Computed values

Calculations on interstitial Cl in rhombohedral BaTiO3 in R3m (in the growth that favours it most, with chemical potentials relative to the elements of -1.52 eV for Cl) with r²SCAN with HSE06 band edges (remark: a lower state may be missing; the guest may have taken a host atom's site; not checked against measurements) yield a formation energy (charge +1, Fermi level at VBM) of 3.18 eV, a formation energy (charge -1, Fermi level at VBM) of 8.58 eV and a formation energy for E_F in the middle of the band gap of 5.16 eV.